First-principles data

the reaction Al(N(CH3)2)(acac)* → Al(N(CH3)2)* + acac* on Al/Ru-terminated RuAl(110), acac: acetylacetonate; harmonic transition-state theory on optB88-vdW//rev-vdW-DF2 (remark: the same calculation in rev-vdW-DF2 missed its lab check on barriers; DFT didn't follow the whole path); log10 of the rate constant of the forward reaction in s⁻¹ at 200 °C 0.7; log10 of the rate constant of the forward reaction in s⁻¹ at 300 °C 2.8; log10 of the rate constant of the forward reaction in s⁻¹ at 400 °C 4.3; log10 of the reverse rate constant in s⁻¹ at 300 °C, per site at unit coverages 10.0
reaction Ti(N(CH3)2)2Cl2* → Ti(N(CH3)2)Cl2* + N(CH3)2* on Al-terminated γ-TiAl(110) precovered with 3.7 N(CH3)2 per nm², surface cell area 1.37 nm²; harmonic transition-state theory on optB88-vdW//rev-vdW-DF2 (remark: the same calculation in rev-vdW-DF2 missed its lab check on clean surfaces' barriers; the layer rearranges into a higher form than its reference, and a lower one may exist; may be too fast, as any rise to the separated fragments isn't counted); log10 of the rate constant of the forward reaction in s⁻¹ at 200 °C -20.6; log10 of the rate constant of the forward reaction in s⁻¹ at 300 °C -15.7; log10 of the rate constant of the forward reaction in s⁻¹ at 400 °C -12.3; base-10 logarithm of the reaction probability per incident gas molecule at 300 °C, if not blocked by the layer -26.6
Co(CO)4* ⟶ Co(CO)3* + CO* on Co/Si-terminated CoSi(100) with a prior CO areal density of 3.4 per nm², surface cell area 1.17 nm²; harmonic transition-state theory on r2SCAN+rVV10//rev-vdW-DF2 (remark: the same calculation in rev-vdW-DF2 missed its lab check on clean surfaces' barriers; it may split as it lands; only an estimate, as no saddle converged; the slab's lower magnetic state isn't used; may be too fast, as any rise to the separated fragments isn't counted); log10 of the rate constant of the forward reaction in s⁻¹ at 200 °C 11.3; log10 of the rate constant of the forward reaction in s⁻¹ at 300 °C 11.7; log10 of the rate constant of the forward reaction in s⁻¹ at 400 °C 12.0
reaction Ru(Me-amd)2(CO)2* → Ru(CH3NC(CH3)NCH2)(Me-amd)(CO)2* + H* on Ru(0001) precovered with 5.0 H per nm², 1.59 nm² cell, Me-amd: N,N'-dimethylacetamidinate; harmonic transition-state theory on rev-vdW-DF2 (remark: this method missed its lab check on clean surfaces' barriers; the search may have missed a lower arrangement of the layer; may be too fast, as any rise to the separated fragments isn't counted); log10 of the rate constant of the forward reaction in s⁻¹ at 200 °C 9.8; log10 of the rate constant of the forward reaction in s⁻¹ at 300 °C 10.4; log10 of the rate constant of the forward reaction in s⁻¹ at 400 °C 10.9
the reaction Rh(acac)(cod)* → Rh(cyclo[CCH2CH2CHCHCH2CH2CH])(acac)* + H* on Rh(211) precovered with 7.9 O per nm², 1.78 nm² cell, acac: acetylacetonate, cod: 1,5-cyclooctadiene; harmonic transition-state theory on rev-vdW-DF2 (remark: this method missed its lab check on clean surfaces' barriers; the surface itself rearranges; may be too fast, as any rise to the separated fragments isn't counted); log10 of the rate constant of the forward reaction in s⁻¹ at 200 °C 3.2; log10 of the rate constant of the forward reaction in s⁻¹ at 300 °C 4.9; log10 of the rate constant of the forward reaction in s⁻¹ at 400 °C 6.0
the reaction AlCl3* → AlCl2* + Cl* on Al/Ni-terminated NiAl(110) precovered with 3.0 Me-amd per nm², 1.64 nm² cell, Me-amd: N,N'-dimethylacetamidinate; harmonic transition-state theory on optB88-vdW//rev-vdW-DF2 (remark: the same calculation in rev-vdW-DF2 missed its lab check on clean surfaces' barriers; may be too fast, as any rise to the separated fragments isn't counted); log10 of the rate constant of the forward reaction in s⁻¹ at 200 °C 10.5; log10 of the rate constant of the forward reaction in s⁻¹ at 300 °C 10.9; log10 of the rate constant of the forward reaction in s⁻¹ at 400 °C 11.1
the reaction Sc(acac)3* → Sc(acac)2* + acac* on Al/Sc-terminated Al3Sc(111) precovered with 1.5 acac per nm², 2.03 nm² cell, acac: acetylacetonate; harmonic transition-state theory on RPBE//rev-vdW-DF2 (remark: the saddle has no imaginary mode on a rigid slab; DFT didn't follow the whole path; may be too fast, as any rise to the separated fragments isn't counted; the reactant is unbound in this method, so this means little); log10 of the rate constant of the forward reaction in s⁻¹ at 200 °C 7.5; log10 of the rate constant of the forward reaction in s⁻¹ at 300 °C 8.5; log10 of the rate constant of the forward reaction in s⁻¹ at 400 °C 9.1
CHCCHC* → CCHCC* + H* on Ir(100); harmonic transition-state theory on RPBE//rev-vdW-DF2; log10 of the rate constant of the forward reaction in s⁻¹ at 200 °C 2.6; log10 of the rate constant of the forward reaction in s⁻¹ at 300 °C 4.5; log10 of the rate constant of the forward reaction in s⁻¹ at 400 °C 5.8; log10 of the reverse rate constant in s⁻¹ at 300 °C, per site at unit coverages 7.0
Ta(CH3)2(NH2)Cl2* + H* → Ta(CH3)(NH2)Cl2* + CH4* on the N-terminated ε-TaN(10-11) surface; harmonic transition-state theory on RPBE//rev-vdW-DF2 (remark: a bond is so stretched that an adsorbate may be little more than its pieces; the barrier may be far too high, as the path may not begin at the reactant's lowest pose); log10(k_f/s⁻¹) at 200 °C, per site at unit coverages -0.1; log10(k_f/s⁻¹) at 300 °C, per site at unit coverages 2.3; log10(k_f/s⁻¹) at 400 °C, per site at unit coverages 4.0
elementary step CH2C(CH)CH2* + * → CH2C(C)CH2* + H* on Ni2Al3(10-11) with Al termination; harmonic transition-state theory on optB88-vdW//rev-vdW-DF2 (remark: the same calculation in rev-vdW-DF2 missed its lab check on barriers); log10 of the rate constant of the forward reaction in s⁻¹ at 200 °C -3.2; log10 of the rate constant of the forward reaction in s⁻¹ at 300 °C -0.3; log10 of the rate constant of the forward reaction in s⁻¹ at 400 °C 1.8; log10 of the reverse rate constant in s⁻¹ at 300 °C, per site at unit coverages -0.5
the reaction SiCl3F* → SiCl3* + F* on Si-terminated HfSi(210) (axes b < c < a); harmonic transition-state theory on r2SCAN+rVV10//rev-vdW-DF2 (remark: the same calculation in rev-vdW-DF2 missed its lab check on barriers; the path may rise further; only an estimate, as no saddle converged; further bonds break past the saddle); log10 of the rate constant of the forward reaction in s⁻¹ at 200 °C 11.3; log10 of the rate constant of the forward reaction in s⁻¹ at 300 °C 11.4; log10 of the rate constant of the forward reaction in s⁻¹ at 400 °C 11.5; log10 of the reverse rate constant in s⁻¹ at 300 °C, per site at unit coverages -3.2; log10 of the probability of reaction per surface impingement from the gas at 300 °C -0.1
the reaction Si3H8* → SiH3SiHSiH3* + H* on Ni-terminated δ-Ni2Si(100) (axes b < a < c) precovered with 5.7 CO per nm², 1.05 nm² cell; harmonic transition-state theory on rev-vdW-DF2 (remark: this method missed its lab check on clean surfaces' barriers; the layer rearranges into a higher form than its reference, and a lower one may exist; it may split as it lands); log10 of the rate constant of the forward reaction in s⁻¹ at 200 °C 8.7; log10 of the rate constant of the forward reaction in s⁻¹ at 300 °C 9.5; log10 of the rate constant of the forward reaction in s⁻¹ at 400 °C 10.0
Si3H8* + Cl* → SiH3SiH2SiH2* + HCl* at the Si-terminated (10-12) facet of TaSi2 with 7.9 Cl per nm² already preadsorbed, surface cell area 1.53 nm²; harmonic transition-state theory on rev-vdW-DF2 (remark: this method missed its lab check on clean surfaces' barriers; the surface itself rearranges; the layer rearranges into a lower form than its reference; an adsorbed state may be short-lived; it may split as it lands; the layer has a lower arrangement that the search missed; the barrier may be too high, as the path starts above the reactants' lowest state; the layer rearranges into a higher form than its reference, and a lower one may exist; may include a further rebuilding of the surface; may be too fast, as any rise to the separated fragments isn't counted); log10(k_f/s⁻¹) at 200 °C, per site at unit coverages -11.4; log10(k_f/s⁻¹) at 300 °C, per site at unit coverages -7.4; log10(k_f/s⁻¹) at 400 °C, per site at unit coverages -4.6
reaction Cu(hfac)(cod)* + O* → Cu(cod)* + CF3C(O)2CHC(CF3)O* on Cu(111), cod: 1,5-cyclooctadiene, hfac: hexafluoroacetylacetonate; harmonic transition-state theory on r2SCAN+rVV10//rev-vdW-DF2 (remark: the same calculation in rev-vdW-DF2 missed its lab check on barriers; the saddle is only one stage's, and another may be higher; a lower minimum lies just before the saddle; DFT didn't follow the whole path); log10(k_f/s⁻¹) at 200 °C, per site at unit coverages 13.0; log10(k_f/s⁻¹) at 300 °C, per site at unit coverages 13.1; log10(k_f/s⁻¹) at 400 °C, per site at unit coverages 13.1
dissociation of adsorbed Hf(CH3) into Hf* and CH3* on Hf/N-terminated HfN(100); harmonic transition-state theory on rev-vdW-DF2 (remark: this method missed its lab check on barriers); log10 of the rate constant of the forward reaction in s⁻¹ at 200 °C 1.0; log10 of the rate constant of the forward reaction in s⁻¹ at 300 °C 3.1; log10 of the rate constant of the forward reaction in s⁻¹ at 400 °C 4.5; log10 of the reverse rate constant in s⁻¹ at 300 °C, per site at unit coverages 8.2
AlClI2* dissociation to AlI2* + Cl* on the (110) face of Al-terminated D0₂₃ (ZrAl3-type) ZrAl3; harmonic transition-state theory on r2SCAN+rVV10//rev-vdW-DF2 (remark: the same calculation in rev-vdW-DF2 missed its lab check on barriers); log10 of the rate constant of the forward reaction in s⁻¹ at 200 °C 11.3; log10 of the rate constant of the forward reaction in s⁻¹ at 300 °C 11.6; log10 of the rate constant of the forward reaction in s⁻¹ at 400 °C 11.7; log10 of the reverse rate constant in s⁻¹ at 300 °C, per site at unit coverages 10.8; log10 of the probability of reaction per surface impingement from the gas at 300 °C 0.0
SiClF2(ads) → SiF2(ads) + Cl(ads) on tetragonal MoSi2(110) (Mo/Si termination); harmonic transition-state theory on RPBE//rev-vdW-DF2; log10 of the rate constant of the forward reaction in s⁻¹ at 200 °C 12.3; log10 of the rate constant of the forward reaction in s⁻¹ at 300 °C 12.4; log10 of the rate constant of the forward reaction in s⁻¹ at 400 °C 12.5; log10 of the reverse rate constant in s⁻¹ at 300 °C, per site at unit coverages 11.3
the reaction AlCl2I* → AlCl2* + I* on Al/Cu-terminated θ-CuAl2(101); harmonic transition-state theory on RPBE//rev-vdW-DF2; log10 of the rate constant of the forward reaction in s⁻¹ at 200 °C 11.6; log10 of the rate constant of the forward reaction in s⁻¹ at 300 °C 11.7; log10 of the rate constant of the forward reaction in s⁻¹ at 400 °C 11.8; log10 of the reverse rate constant in s⁻¹ at 300 °C, per site at unit coverages 10.1; log10 of the probability of reaction per surface impingement from the gas at 300 °C 0.0
the reaction CHCHCHCHC* → CHCHCHC* + CH* on Pt(111); harmonic transition-state theory on r2SCAN+rVV10//rev-vdW-DF2 (remark: the same calculation in rev-vdW-DF2 missed its lab check on barriers); log10 of the rate constant of the forward reaction in s⁻¹ at 200 °C -0.2; log10 of the rate constant of the forward reaction in s⁻¹ at 300 °C 2.2; log10 of the rate constant of the forward reaction in s⁻¹ at 400 °C 3.9; log10 of the reverse rate constant in s⁻¹ at 300 °C, per site at unit coverages 1.3
Mo(CH2CHCHCH2)3(ads) → Mo(CH2CHCHCH2)2(CH2CHCCH2)(ads) + H(ads) on Mo(110) at a CH2CHCHCH2 precoverage of 1.7 nm⁻², surface cell area 1.75 nm²; harmonic transition-state theory on RPBE//rev-vdW-DF2 (remark: may be too fast, as any rise to the separated fragments isn't counted); log10 of the rate constant of the forward reaction in s⁻¹ at 200 °C 6.5; log10 of the rate constant of the forward reaction in s⁻¹ at 300 °C 7.7; log10 of the rate constant of the forward reaction in s⁻¹ at 400 °C 8.5
reaction SiH3N(CH3)2* → SiH2N(CH3)2* + H* on Si-terminated PtSi(011) (axes b < a < c) precovered with 3.8 PF3 per nm², surface cell area 1.58 nm²; harmonic transition-state theory on optB88-vdW//rev-vdW-DF2 (remark: the same calculation in rev-vdW-DF2 missed its lab check on clean surfaces' barriers; the layer rearranges into a lower form than its reference; counts from the reactant's rearranged layer; may be too fast, as any rise to the separated fragments isn't counted); log10 of the rate constant of the forward reaction in s⁻¹ at 200 °C 2.6; log10 of the rate constant of the forward reaction in s⁻¹ at 300 °C 4.3; log10 of the rate constant of the forward reaction in s⁻¹ at 400 °C 5.5
SiCl2* dissociation into SiCl* and Cl* on Si-terminated Mo3Si(110) with 11.8 preadsorbed O atoms per nm², surface cell area 1.35 nm²; harmonic transition-state theory on r2SCAN+rVV10//rev-vdW-DF2 (remark: the same calculation in rev-vdW-DF2 missed its lab check on clean surfaces' barriers; the surface itself rearranges; the layer rearranges into a higher form than its reference, and a lower one may exist; the layer has a lower arrangement that the search missed; the saddle has no imaginary mode on a rigid slab); log10 of the rate constant of the forward reaction in s⁻¹ at 200 °C 6.3; log10 of the rate constant of the forward reaction in s⁻¹ at 300 °C 7.3; log10 of the rate constant of the forward reaction in s⁻¹ at 400 °C 8.1
fragmentation of surface-bound Mo(HBr)(NH)Br3 into surface-bound Mo(NH)Br3 and HBr on the (001) face of beta-Mo2N terminated by molybdenum and nitrogen; harmonic transition-state theory on RPBE//rev-vdW-DF2; log10 of the rate constant of the forward reaction in s⁻¹ at 200 °C 3.1; log10 of the rate constant of the forward reaction in s⁻¹ at 300 °C 4.9; log10 of the rate constant of the forward reaction in s⁻¹ at 400 °C 6.2
the reaction Al(CH3CH(CH2)CH3)2Cl* → Al(CH3CH(CH2)CH3)2* + Cl* on Al/Cu-terminated η2-CuAl(001) (axes b < c < a); harmonic transition-state theory on rev-vdW-DF2 (remark: this method missed its lab check on barriers); log10 of the rate constant of the forward reaction in s⁻¹ at 200 °C 8.0; log10 of the rate constant of the forward reaction in s⁻¹ at 300 °C 8.9; log10 of the rate constant of the forward reaction in s⁻¹ at 400 °C 9.6; log10 of the reverse rate constant in s⁻¹ at 300 °C, per site at unit coverages 10.4; log10 of the probability of reaction per surface impingement from the gas at 300 °C 0.0